DFT results

Au6Sn2Sb in C2/m was studied in r2SCAN, where its elastic modulus c44 equals 7.2 GPa, its elastic modulus c55 equals 10.1 GPa, its elastic modulus c66 equals 9.7 GPa, its elastic modulus c15 equals -3.0 GPa, its elastic modulus c25 equals -5.5 GPa and its elastic modulus c35 equals -6.7 GPa.
Within r2SCAN, Pb5(PO4)3F in P63/m is found to have an elastic modulus c11 of 115 GPa, an elastic modulus c12 of 52.1 GPa, an elastic modulus c13 of 52.1 GPa, an elastic modulus c33 of 118 GPa and an elastic modulus c44 of 23.2 GPa.